DFT results

We ran r2SCAN molecular dynamics on one impact of a neutral 50 eV Ar atom on Si(100)-(2×1) with H-saturated dimers (1 H on each dimer Si) (incident at 75° from the normal, on a line that passes 1.98 Å from H 1.4 Å above the top and 1.01 Å from H 1.4 Å above the top, slab at 0 K) (remark: one trajectory, not a mean) and found that its greatest depth of the Ar (below the host's highest atom, negative above it) is -1.78 Å, its closest approach of the projectile to any H atom is 1.67 Å, its closest approach of the projectile to any Si atom is 2.34 Å, its greatest recoil energy of any of the slab's Si atoms is 0.49 eV and its greatest recoil energy of any of the slab's H atoms is 2.85 eV.